{"formula": "Ca3Ag3SbPAs", "sg": "P-6", "case": "+1% biaxial strain in the (0001) plane", "xc": "SevenNet-0 (machine-learned potential)", "energy relative to the unstrained cell [meV/atom]": 0.953, "mean in-plane stress, positive in tension [GPa]": 0.669}
{"formula": "δ′-Ti2N", "sg": "I41/amd", "case": "-0.75% biaxial strain in the (001) plane", "xc": "PET-MAD-S 1.6 (machine-learned potential)", "energy relative to the unstrained cell [meV/atom]": 1.812, "mean in-plane stress, positive in tension [GPa]": -3.127}